Simulation summary

## K$_{2}$PtAs$_{2}$Se$_{6}$ (space group P$\bar{3}$)
r2SCAN+rVV10 results
calculated energy band gap: 0.8 eV

## Y$_{4}$C$_{5}$ (space group P2/m)
r2SCAN results
calculated energy band gap: 0.0 eV

## alpha-HfMo$_{2}$O$_{8}$
r2SCAN+rVV10 results
calculated energy band gap: 3.6 eV

## GaB$_{15}$Se$_{16}$ (space group Cm)
DD-RSH-CAM with spin-orbit coupling results
calculated energy band gap: 2.9 eV